DFT results

According to r2SCAN+rVV10 with HSE06 band edges, Br on N's site in ThNBr (space group P4/nmm) (in the growth that favours it most) (remark: further charges may be stable) has a formation energy (charge +2, Fermi level at VBM) of -2.08 eV and a formation energy (charge +1, Fermi level at VBM) of 1.22 eV.
At the r2SCAN with HSE06 band edges level, Sr on Bi's site in Sr2BiV3O11 (space group P-1) (in the growth that favours it most) shows a formation energy (charge -1, Fermi level at VBM) of 2.50 eV.
According to HSE, Sb vacancy in Zn2Si2SbAs3 (space group C2) has a (0/-) level relative to the valence band maximum of 0.40 eV and a (0/-) level's depth below the conduction band minimum of 0.98 eV.
According to HSE, the tetragonal Ba2TbNbO6 (110) surface (space group I4/m) (O termination above 2 Ba, from the bulk band edges) (remark: 4f levels left out) has a conduction band minimum below the vacuum level of 0.23 eV.
According to r2SCAN with HSE06 band edges, Mg on Cu's site in CuMgVO4 (space group Cmcm) (remark: further charges may be stable) has a zero-phonon line (ZPL) for hole capture at q = 0 of 1.73 eV, a relaxation energy E_rel (hole capture, initial charge 0) of 0.66 eV, an avg. phonon energy (h⁺ capture at q = 0) of 63 meV, a lower-bound estimate of the Huang–Rhys parameter S for hole trapping in charge state 0 of 10.5, a classical barrier ΔE_b for non-radiative hole capture in the 0 charge state of 0.43 eV and a luminescence band maximum for radiative capture of a hole by the defect with charge 0 of 1.07 eV.
According to r²SCAN, the orthorhombic BaTa2O6 (100) surface (space group Pbam) (O termination above O and O, from the bulk band edges) has an ionization potential of 6.40 eV.
According to HSE, the F_O–V_O pair in rutile GeO2 (space group P42/mnm) has a pairing energy (F_O• + V_O•• → (F_O–V_O)•••, energy cost of separating the pair) of -0.48 eV, a pairing energy (F_O• + V_O× → (F_O–V_O)•, energy cost of separating the pair) of 0.49 eV and a pairing energy (F_O• + V_O× + e⁻ → (F_O–V_O)×, energy cost of separating the pair) of 0.57 eV.
According to r²SCAN, the hexagonal SrAgP (10-12) surface (space group P63/mmc) (AgP termination above 2 Sr, from the bulk band edges) has a conduction band minimum below the vacuum level of 2.37 eV.
At the r2SCAN+rVV10 with HSE06 band edges level, Fe on Sn's site in 2H-SnS2 (space group P-3m1) (remark: further charges may be stable) shows a PL FWHM (300 K, hole capture, initial charge -1) of 0.28 eV.
At the r2SCAN with HSE06 band edges level, a Cr_W center in orthorhombic Bi2WO6 (space group Pca21) shows a PL FWHM (300 K, hole capture, initial charge -1) of 0.64 eV.
At the r2SCAN+rVV10 level, the monoclinic Li2TeO3 (001) surface (space group C2/c) (Te termination above O) shows a calculated surface band gap of 3.90 eV.
At the HSE level, the monoclinic Ba2MgSi2O7 (001) surface (Ba termination above O, from the bulk band edges) shows a conduction band minimum below the vacuum level of 0.93 eV.
According to r²SCAN, the tetragonal KMgP (103) surface (space group P4/nmm) (KP termination above Mg, from the bulk band edges) has an ionization potential of 3.35 eV.
At the r²SCAN level, the cubic NiCo5S8 (100) surface (space group F-43m) (half a layer of Ni termination above 2 S) shows a Δz of surface Ni (positive away from the slab center) of -1.90 angstrom.
According to HSE, Si vacancy in Ag2CdSiSe3S (space group Cm) has a (2+/+) level relative to the valence band maximum of 0.54 eV, a (2+/+) level's depth below the conduction band minimum of 0.98 eV, a (-/2-) level relative to the valence band maximum of 0.88 eV and a (-/2-) level's depth below the conduction band minimum of 0.63 eV.
At the r2SCAN with HSE06 band edges level, a V_O center in trigonal SrSnTeO6 (space group P312) (remark: further charges may be stable) shows a (2+/+) level relative to the valence band maximum of 1.94 eV, a (2+/+) level's depth below the conduction band minimum of 2.65 eV, a (+/0) level relative to the valence band maximum of 2.35 eV and a (+/0) level's depth below the conduction band minimum of 2.24 eV.
According to r2SCAN with HSE06 band edges, a Sb_i center in α-MgAgSb (optimal growth conditions for forming the defect) (remark: further charges may be stable) has a formation energy (charge 0, Fermi level at VBM) of 2.98 eV and a formation energy (charge -1, Fermi level at VBM) of 2.98 eV.
At the r2SCAN with HSE06 band edges level, a V_Si center in 24R-SiC (at (0, 0, 0.71) on Wyckoff site 3a, growth optimized to form this defect) shows a formation energy (charge +2, Fermi level at VBM) of 3.43 eV, a formation energy (charge +1, Fermi level at VBM) of 4.82 eV, a formation energy (charge 0, Fermi level at VBM) of 6.90 eV, a formation energy (charge -1, Fermi level at VBM) of 8.45 eV, a formation energy (charge -2, Fermi level at VBM) of 10.97 eV and a formation energy (charge -3, Fermi level at VBM) of 13.87 eV.
According to r²SCAN, one germanium and one nitrogen atom with their lattice sites swapped in trigonal Ge3N4 (space group P31c) (charge: 0) (remark: ends as another defect, in which an exchanged atom lies far from the site that it was given) has an antisite pair formation energy (nearby sites) of 6.84 eV.
At the r2SCAN+rVV10 level, the (11-20) surface of SnGe7Te8 (space group R3m) (ending in SnGe3Te4 over Ge4Te4, from the bulk band edges) shows an ionization potential of 4.48 eV.
According to r2SCAN with HSE06 band edges, a Cl_O center in monoclinic Bi2P4O13 (space group C2/c) (8f position, fractional coordinates 0.11, 0.49, 0.39, synthesis conditions most favouring the defect) (remark: further charges may be stable) has a formation energy (charge +1, Fermi level at VBM) of -1.88 eV, a formation energy (charge 0, Fermi level at VBM) of 2.73 eV and a formation energy (charge -1, Fermi level at VBM) of 5.59 eV.
According to r²SCAN, a random alloy of Ag0.1Cu0.9GaO2 (space group R-3m) has a mean nearest-neighbor Ag–O bond distance of 2.04 angstrom and a mean nearest-neighbor Cu–O bond distance of 1.86 angstrom.
According to r2SCAN with HSE06 band edges, a F_i center in hexagonal Rb2ThF6 (space group P-62m) has a (+/0) level relative to the valence band maximum of 1.16 eV, a (+/0) level's depth below the conduction band minimum of 7.56 eV, a (0/-) level relative to the valence band maximum of 2.18 eV and a (0/-) level's depth below the conduction band minimum of 6.54 eV.
According to r²SCAN, the antiperovskite Ce3AlN (110) surface (2 Ce termination above CeAlN) has a vacuum work function of 2.80 eV.